| formula | symmetry | method | in-plane electron effective mass m*<sub>ab</sub> [m₀] | c-axis electron effective mass [m₀] |
|---|---|---|---|---|
| Cm6WO12 | R-3 | DFT (r2SCAN) | 8.7 | 6.3 |